| Formula | Space group | System | Functional | Remark | Result |
|---|---|---|---|---|---|
| Si–Si bond scission by H2F3⁻ in water for the silicon model cluster Si(SiH3)(OH)2–SiH3 | - | 3 additional explicit H₂O, etchant at 1 mol L⁻¹, associative reaction path | ωB97M-V/SMD//B3LYP-D4 | this method missed its lab check | electronic energy of the pre-reaction complex with respect to the separated reactants -54.4 kJ/mol; electronic energy of TS1 (Si–F bond formation and 3 H transfers) relative to the separated reactants -24.1 kJ/mol; electronic energy of the intermediate (IM, adduct) relative to the separated-reactant asymptote -36.8 kJ/mol; electronic energy of the second transition state relative to the separated reactants (Si-Si breaks and 4 H transfers) -11.5 kJ/mol; Eel(product complex) − Eel(separated reactants) -176.6 kJ/mol |
| BaRh2P2 | No. 139 | at the r2SCAN equilibrium geometry | r²SCAN + spin-orbit coupling + Boltzmann transport with a constant mean free path | not checked against measurements | transverse orbital magnetoresistance ratio averaged over three axes for field times mean free path of 100 T nm 0.76 %; transverse orbital magnetoresistance ratio averaged over three axes for field times mean free path of 1000 T nm 31 %; orbital Δρ/ρ (B ∥ I, three-axis average, Bℓ = 100 T nm) 0.32 %; orbital Δρ/ρ (B ∥ I, three-axis average, Bℓ = 1000 T nm) 12 % |
| dissociative electron attachment to gas-phase AsH2(vinyl) yielding AsH2⁻ and neutral C2H3 | - | - | ωB97M-V//ωB97X-D3(BJ) | not checked against measurements | thermodynamic threshold (T = 0 K) 1.84 eV |
| freestanding (100)-oriented antipolar Pbca ZrO2 thin film with a thickness of 8 cation layers | - | hkl relative to a 10.1 Å × 5.3 Å × 5.1 Å cell, unpassivated | r²SCAN+rVV10 | the same calculation in HSE06 missed its lab check; the k-mesh can miss a band edge | ionisation energy I from bulk Ev (mean of top and bottom faces) 7.75 eV |
| reaction of GaF2(H2O)–OGa(OH)2(H2O) (model compound for Ga2O3) with HF and the H3O⁺ ion that cleaves the Ga–O linkage in water | - | 3 more waters included explicitly, 1 mol dm⁻³ etchant with its components already associated, metal first takes up the new ligand | ωB97M-V/SMD//B3LYP-D4 | this method missed its lab check; the metal has fewer neighbors than in many solids, so may react far more easily than its film; the metal may hold too few waters; ωB97M-V's barriers on metals are below measured ones; forms with a further bridge, which can be much lower, were left out | maximum Gibbs energy rise from the reactants or any minimum to a later transition state at 25 °C 40.3 kJ/mol; log10 of the per-bond transition state theory rate in s⁻¹ at 25 °C with 1 M preformed etchant complex 5.7 |
| amorphous gallium zinc oxide with an atomic Ga:Zn ratio of 1:2 | - | Zn atom (bonded to 4 O at 1.94 to 2.02 Å) (the highest in coupling of 3 such), undefected host, quenched structure no. 2 | r2SCAN | such values missed their lab check; a learned potential made the glass | ⁶⁷Zn quadrupolar coupling constant C_Q 20.2 MHz; quadrupolar asymmetry parameter ηQ 0.44 |
| clean C54 TiSi2(001) surface | - | Cl atom (bonded to Si; one of 2 alike) of intact adsorbed SiCl4, surface coverage 0.64 nm⁻² | r²SCAN+rVV10 | the thin slab distorts; the surface is metastable, as it has a lower form; at best metastable, as a reacted form is lower | d_Cl-Si 2.02 Å; height above the topmost non-hydrogen atom of the adsorbate-free surface 5.5 Å |
| NiAl (nickel monoaluminide) | No. 221 | uniaxial tension along [111] superimposed on a constant hydrostatic tensile stress of 2 GPa, other stress components relaxed, stress and strain relative to the hydrostatic state | r2SCAN | past the first instability in r2SCAN | H(ε = 27.5%) − H(ε = 0) in tension 363.1 meV/atom; H(ε = 30%) − H(ε = 0) in tension 403.0 meV/atom |